Calculated properties

*CHCHC(C)O → *CCHC(C)O + *H over Ru(10-15) by RPBE//rev-vdW-DF2 => Ea from the adsorbed reactant 0.31 eV
Al(CH3)2Cl(a) → Al(CH3)Cl(a) + CH3(a) on the molybdenum (321) surface by rev-vdW-DF2 (remark: this method missed its lab check; a lower path, on which other bonds change too, may exist; it probably has a faster way to split; further bonds break past the saddle) => Ea from the adsorbed reactant 0.29 eV, transition-state level on the energy profile, with the gas-phase reactant as zero -2.45 eV
Si(CH3)3(a) → Si(CH3)2(a) + CH3(a) on the iridium (111) surface by rev-vdW-DF2 (remark: this method missed its lab check) => Ea from the adsorbed reactant 0.27 eV
the reaction CFCO* → CF* + CO* on Rh(211) by r2SCAN+rVV10//rev-vdW-DF2 (remark: the same calculation in rev-vdW-DF2 missed its lab check; the slab's lower magnetic state isn't used) => Ea from the adsorbed reactant 0.78 eV